Simulation summary

gaseous [FeBr2]2
functional: ωB97M(2)//PBE0-D3(BJ)
remark: a ground state's spin is unsure
energy of the nonet relative to the singlet: 11.4 kJ/mol